## WSI [F-43m]
r2SCAN meta-GGA results
calculated density: 8.00 g/cm³
signed distance to the hull of all other phases (positive above): 76 meV atom⁻¹
atomisation energy per atom: 4.57 eV atom⁻¹

## Na2CdS2 [P-3m1]
r2SCAN meta-GGA results
calculated density: 3.48 g/cm³
signed distance to the hull of all other phases (positive above): 129 meV atom⁻¹
atomisation energy per atom: 2.81 eV atom⁻¹

## BaB2S4 [I422, no. 97]
r2SCAN meta-GGA results
calculated density: 3.16 g/cm³
signed distance to the hull of all other phases (positive above): 31 meV atom⁻¹
atomisation energy per atom: 4.87 eV atom⁻¹

## Nb3Re [Immm, no. 71]
DFT (PBEsol) results
calculated density: 11.62 g/cm³
density of states at the Fermi level: 0.55 per eV per atom

## MgPd6SnB [F-43m, no. 216]
r2SCAN meta-GGA results
calculated density: 9.82 g/cm³
signed distance to the hull of all other phases (positive above): -9 meV atom⁻¹
atomisation energy per atom: 4.50 eV atom⁻¹
density of states at the Fermi level: 0.48 per eV per atom

## LaB3O6 [C2/c]
r2SCAN meta-GGA results
calculated density: 4.21 g/cm³
signed distance to the hull of all other phases (positive above): 5 meV atom⁻¹
atomisation energy per atom: 6.90 eV atom⁻¹
measured: density = 4.2 g/cm³ (single crystal, X-ray density, X-ray diffraction)

## MgHgCd [Amm2, no. 38]
r2SCAN meta-GGA results
calculated density: 8.86 g/cm³
signed distance to the hull of all other phases (positive above): 36 meV atom⁻¹
atomisation energy per atom: 1.20 eV atom⁻¹
density of states at the Fermi level: 0.29 per eV per atom

## LiMg3 [Fm-3m, no. 225]
DFT (PBEsol) results
calculated density: 1.56 g/cm³
density of states at the Fermi level: 0.32 per eV per atom

## xenotime YPO4 [I41/amd]
r2SCAN meta-GGA results
calculated density: 4.25 g/cm³
signed distance to the hull of all other phases (positive above): -193 meV atom⁻¹
atomisation energy per atom: 6.45 eV atom⁻¹
measured: density = 4.307 g/cm³ (xenotime (zircon type), 299 K, X-ray density, X-ray diffraction)

## CsHg4P3 [Amm2, no. 38]
r2SCAN meta-GGA results
calculated density: 7.05 g/cm³
signed distance to the hull of all other phases (positive above): 271 meV atom⁻¹
atomisation energy per atom: 1.56 eV atom⁻¹

## ThIrPd2 [P4/mmm, no. 123]
r2SCAN meta-GGA results
calculated density: 14.61 g/cm³
atomisation energy per atom: 6.14 eV atom⁻¹
density of states at the Fermi level: 0.423 per eV per atom

## AgSbS2 [P21/m, no. 11]
r2SCAN+rVV10 results
calculated density: 5.55 g/cm³
atomisation energy per atom: 3.24 eV atom⁻¹
measured: AgSbS2 (miargyrite, C2/c): density = 5.19 g/cm³

## TaOI2F [Immm, no. 71]
r2SCAN+rVV10 results
calculated density: 5.89 g/cm³
signed distance to the hull of all other phases (positive above): 64 meV atom⁻¹
atomisation energy per atom: 4.92 eV atom⁻¹

## Ag2Se [P21/c, no. 14]
r2SCAN+rVV10 results
calculated density: 8.22 g/cm³
atomisation energy per atom: 3.12 eV atom⁻¹
density of states at the Fermi level: 0.009 per eV per atom
measured: Ag2Se (P212121): density = 8.216 g/cm³ (288 K), cohesive energy = 2.91 eV per atom (heats of formation)

## cubic Cs3Sb [Fm-3m]
r2SCAN+rVV10 results
calculated density: 4.61 g/cm³
signed distance to the hull of all other phases (positive above): 5 meV atom⁻¹
atomisation energy per atom: 1.86 eV atom⁻¹
measured: density = 4.4 g/cm³ (cubic)

## AgI [Cm, no. 8]
r2SCAN meta-GGA results
calculated density: 6.08 g/cm³
signed distance to the hull of all other phases (positive above): 37 meV atom⁻¹
atomisation energy per atom: 2.34 eV atom⁻¹
measured: AgI (phase not stated): density = 5.67 g/cm³ (298 K), cohesive energy = 453.23 kJ/mol (298 K)